Calculated properties

crystal; system; method; remark; smallest of the three pseudocubic lattice parameters [Å]; median of the three pseudocubic lattice parameters [Å]; length of the longest pseudocubic cell edge [Å]
polar orthorhombic HfO2 (space group 29) with cation-site Sc at 12.5% and compensating O vacancies on 3.12% of the O sublattice; clamped to the polar phase's (001) plane at -2% biaxial strain, in its own lowest orientation, one quasi-random Hf28Sc4O62 cell; r²SCAN+rVV10; not checked against measurements; 4.929; 5.100; 5.233
nonpolar orthorhombic Pbcn polymorph of HfO2 at cation fractions of 3.12% Ca and 3.12% Mo; stress-free, one quasi-random Hf30CaMoO64 cell; r²SCAN+rVV10; not checked against measurements; 4.907; 5.205; 5.715
antipolar orthorhombic (Pbca) ZrO2 with S on 1.56% of the anion sites; stress-free, Zr32O63S cell; GGA-PBEsol; not checked against measurements; 5.039; 5.080; 5.267
Mg-doped orthorhombic Pbcn Hf0.75Zr0.25O2 with 6.25% of cation sites doped and charge-compensating O vacancies on 3.12% of O sites; stress-free, one quasi-random Hf23Zr7Mg2O62 cell; GGA-PBEsol; not checked against measurements; 4.933; 5.200; 5.663